DFT results

Within r²SCAN, Mn3Sb (#139) is found to have a modulus of elasticity in shear of 53 GPa and an elastic modulus (E) of 130 GPa.

AgBaLuTe3 (#63) was studied in r²SCAN, where its modulus of elasticity in shear equals 20 GPa and its elastic modulus (E) equals 51 GPa.

La3Th4N7 (R3) was studied in r²SCAN, where its modulus of elasticity in shear equals 81 GPa and its elastic modulus (E) equals 207 GPa.

Within r²SCAN, N5PSi2Zn (#8) is found to have a modulus of elasticity in shear of 101 GPa and an elastic modulus (E) of 256 GPa.